Computed values

delafossite PdCoO2 (R-3m), +0.8% biaxial strain in the (10-10) plane | r²SCAN+SOC | electronic DOS in a window of about ±0.2 eV centered on the Fermi energy 0.130 states/eV per atom | strain energy 1.940 meV/atom | average in-plane stress (σxx + σyy)/2 (tensile > 0) 3.805 GPa
Hg2SnPbAs4 (I-42m), on the lattice of Hg2SnGeAs4 | GGA-PBEsol | electronic DOS in a window of about ±0.2 eV centered on the Fermi energy 0.141 states/eV per atom
tetragonal BaInSiF (P4/nmm, #129) | r²SCAN+D3(BJ)-ATM+SOC | electronic DOS in a window of about ±0.2 eV centered on the Fermi energy 0.114 states/eV per atom
monoclinic Ir2CoNi (C2/m, #12), +0.75% [100] uniaxial strain | N12 | electronic DOS in a window of about ±0.2 eV centered on the Fermi energy 1.489 states/eV per atom | mean Fermi velocity ⟨vF⟩ 3.028 10⁵ m/s | spin polarization ratio near the Fermi energy -11.17 % | largest atomic spin magnetic moment 1.344 Bohr magnetons | strain energy 0.808 meV/atom | uniaxial normal stress (compression negative) 2.995 GPa